First-principles data

Within r2SCAN meta-GGA, Y$_{4}$Mg$_{3}$Ni in P4/mmm is found to have an interband part of Im ε(ω) at a photon energy of 3 eV of 10 and an interband part of Im ε(ω) at a photon energy of 5 eV of 5.5.
SrIrGe$_{2}$ in Cmcm was studied in r2SCAN meta-GGA, where its interband part of Im ε(ω) at a photon energy of 0.5 eV equals 36, its interband part of Im ε(ω) at a photon energy of 0.75 eV equals 30, its interband part of Im ε(ω) at a photon energy of 1 eV equals 21, its interband part of Im ε(ω) at a photon energy of 1.25 eV equals 18, its interband part of Im ε(ω) at a photon energy of 1.5 eV equals 13 and its interband part of Im ε(ω) at a photon energy of 2 eV equals 11.
Within r2SCAN meta-GGA, W3Mo in Cmcm is found to have an interband part of Im ε(ω) at a photon energy of 3 eV of 22 and an interband part of Im ε(ω) at a photon energy of 5 eV of 23.
ScAuAs$_{2}$ in P4/nmm was studied in r2SCAN meta-GGA, where its interband part of Im ε(ω) at a photon energy of 0.5 eV equals 32, its interband part of Im ε(ω) at a photon energy of 0.75 eV equals 26, its interband part of Im ε(ω) at a photon energy of 1 eV equals 22, its interband part of Im ε(ω) at a photon energy of 1.25 eV equals 23, its interband part of Im ε(ω) at a photon energy of 1.5 eV equals 24 and its interband part of Im ε(ω) at a photon energy of 2 eV equals 21.